Simulation summary

Formula	System	Functional	Remark	Transition-state energy referenced to the reactants at infinite separation [eV]
AlN(0001) with 3/4 ML NH$_2$ and 1/4 ML NH$_3$ on the top-layer Al atoms	reaction Ru(acac)2(CO)2 → Ru(acac)2(CO)* + CO (Ru(acac)2(CO)2 = bis(acetylacetonato)dicarbonylruthenium), 1.00 nm² cell	HSE06-D3(BJ)//r²SCAN+rVV10	r2SCAN+rVV10 missed its lab check on barriers; the polar slab has an unscreened field	1.07